{"formula": "[Ru(SO₄)(H₂O)₅]⁺ in aqueous solution", "case": "octahedral, doublet, ligand bound by 1 sulfuryl O; ligand, in any protonation state: sulfate", "xc": "B3LYP-D4/C-PCM with no outer waters", "highest harmonic vibrational frequency [1/cm]": 3782}
{"formula": "[Co(NH₃)₅(OH)]²⁺(aq)", "case": "octahedrally coordinated, singlet spin state", "xc": "B3LYP-D4/C-PCM with no outer waters", "highest harmonic vibrational frequency [1/cm]": 3798}
{"formula": "aqueous [TaOF3(OH)2]²⁻", "case": "octahedral, singlet", "xc": "B3LYP-D4/C-PCM with no outer waters", "highest harmonic vibrational frequency [1/cm]": 3812}
{"formula": "aqueous [HfF5(H2O)2]⁻", "case": "pentagonal bipyramidal, singlet", "xc": "B3LYP-D4/C-PCM with no outer waters", "highest harmonic vibrational frequency [1/cm]": 3843}
{"formula": "aqueous [Cu(CH2N5)(H2O)5]⁺", "case": "octahedral, doublet, ligand bound by 1 ring N; ligand, in any protonation state: 5-aminotetrazolate", "xc": "B3LYP-D4/C-PCM with no outer waters", "highest harmonic vibrational frequency [1/cm]": 3843}
{"formula": "[Ru(HSO₄)(H₂O)₅]²⁺(aq)", "case": "octahedral, doublet, ligand bound by 1 sulfuryl O, protonated at sulfuryl O; ligand, in any protonation state: sulfate", "xc": "B3LYP-D4/C-PCM with no outer waters", "highest harmonic vibrational frequency [1/cm]": 3772}
{"formula": "[Ce(C₂O₄)₂(H₂O)₄]⁻(aq)", "case": "dodecahedral, doublet, ligand bound by 4 carboxyl O; ligand, in any protonation state: oxalate", "xc": "B3LYP-D4/C-PCM with no outer waters", "highest harmonic vibrational frequency [1/cm]": 3840}
{"formula": "[Al(HO₂)₂(H₂O)₄]⁺ in aqueous solution", "case": "octahedral, singlet, ligand bound by 2 O, protonated at O ×2; ligand, in any protonation state: peroxide", "xc": "B3LYP-D4/C-PCM with no outer waters", "highest harmonic vibrational frequency [1/cm]": 3807}